(1 1 0)-oriented Pd<sub>5</sub>Hf<sub>3</sub> surface (P4/mmm), 7.2 Å thick film / MACE-MPA-0 (machine-learned potential) / surface energy: 1.37 J/m²
NiCuSn2 (Pmma), Zn substituting for Ni, 1 in 8 / DFT-r2SCAN / density of states within about 0.4 eV of the Fermi level: 0.443 states/eV per atom
Mo<sub>2</sub>WTa<sub>2</sub>S<sub>10</sub>, neutral antisite W on the Ta sublattice (site 1 of 2) in a sheet, 30-atom host supercell, chemical potentials taken from the elemental phases / DFT-PBEsol / defect formation energy: 0.58 eV
CdCuAgSiTe<sub>4</sub> (I-4) / DD-r2SCANH / calculated widest gap near the Fermi level: 1.184 eV / calculated gap between filled and empty levels: 1.184 eV
Ni<sub>9</sub>PdCo<sub>3</sub>Fe<sub>3</sub> (Pm), neutral Co vacancy (next to 1 Co, 2 Fe, 7 Ni and 2 Pd), 32-atom host supercell, chemical potentials taken from the elemental phases / DFT-HSE06 (remark: doubtful: it includes the strain energy of another functional's geometry) / defect formation energy: 1.42 eV
Sn<sub>4</sub>SbAs<sub>2</sub> (I-42m) / DFT-PBEsol (remark: without LO-TO splitting) / top optical phonon: 195 cm⁻¹
W4Mo4Cr (Fmmm), (010) surface, 4.7 Å film / DFT-r2SCAN / density of states within about 0.2 eV of the Fermi level: 0.845 states/eV per atom
ZnRhY (P31m), neutral antisite Y on the Zn sublattice, 27-atom host supercell, chemical potentials taken from the elemental phases / DFT-PBEsol / defect formation energy: 0.41 eV
Bi<sub>2</sub>HgSn<sub>2</sub> (P4/mbm) / r2SCAN+SOC / volume: 30.7 Å³ per atom
(1 1 0)-oriented Cu<sub>2</sub>Ti<sub>3</sub> surface (I4/mmm), 4.3 Å thick film / DFT-HSE06 (remark: doubtful: it includes the strain energy of another functional's geometry) / surface energy: 1.78 J/m²
ZnCu<sub>2</sub>Au (I4/mmm), Ga-on-Au substitution, substituted fraction x = 1/8 / DFT-PBEsol / density of states within about 0.4 eV of the Fermi level: 0.296 states/eV per atom
VZrGe (I4/mmm), Ti-on-vanadium substitution, substituted fraction x = 1/10 / r2SCAN+SOC (remark: doubtful: it includes the strain energy of another functional's geometry) / substitution energy: -0.25 eV
HfSn<sub>2</sub>F<sub>8</sub> (C2/m), ultrathin sheet, 1-layer / HISS / calculated smallest direct gap: 6.594 eV
MoNa<sub>4</sub>N<sub>2</sub>O<sub>2</sub> (P-1) / DFT-HSE06 / volume: 15.0 Å³ per atom
(10-10)-oriented Pt<sub>2</sub>IrY<sub>3</sub>Mg<sub>3</sub> surface (P-62m), 12.6 Å thick film / DFT (LDA) / work function: 2.70 eV
(11-20)-oriented ordered In<sub>0.5</sub>Ga<sub>0.5</sub>P<sub>0.5</sub>Sb<sub>0.5</sub> surface (P3m1), 4.2 Å thick film / DFT-r2SCAN / mean distance to the nearest neighbour: 2.431 Å / distance between the film's outermost nuclei: 3.220 Å / shortest distance between two atoms: 2.292 Å
TlRbCsSb (Imm2) / DFT-HSE06 (remark: doubtful: it includes the strain energy of another functional's geometry) / energy of formation: -0.35 eV per atom
(0 0 1)-oriented B-type yttrium oxide surface, 22.5 Å thick film / SevenNet-0 (machine-learned potential) / surface energy: 1.77 J/m² [lab value: Y2O3 (monoclinic, C2/m): mean surface energy = 2.78 J/m² (surface enthalpy)]
Hg3AsPCl2 (P1) / HSE06+D3 / calculated band gap: 1.67 eV
BaPd2PSb (I4/mmm) / DFT-r2SCAN / lattice constant a: 4.590 Å / lattice constant c: 21.12 Å
HgCd<sub>6</sub>SeTe<sub>6</sub> (R3m), Sb-on-Te substitution (site 4 of 6), substituted fraction x = 1/18 / DFT-r2SCAN / lattice constant a: 4.588 Å / lattice constant c: 78.93 Å / mean distance from the doped site to its 4 nearest neighbours: 2.749 Å / change in volume per atom: -0.169 %
ordered BiAsSe<sub>2</sub>Te<sub>0.75</sub>S<sub>0.25</sub> (Pm) / MS0 (remark: doubtful: it includes the strain energy of another functional's geometry) / energy of formation: -0.10 eV per atom
(1 0 0)-oriented CoHf<sub>3</sub>Ge<sub>2</sub> surface (Pnma), 5.3 Å thick film / optB88-vdW / work function: 3.98 eV
SrAg2SiTe3Se (P1) / DFT-PBEsol / shear modulus (Hill average): 10.80 GPa / Young's modulus (Hill average): 29.37 GPa / Poisson's ratio (Hill average): 0.360 / longitudinal speed of sound in a polycrystal: 2.888 km/s / transverse speed of sound in a polycrystal: 1.351 km/s / elastic Debye temperature: 149.4 K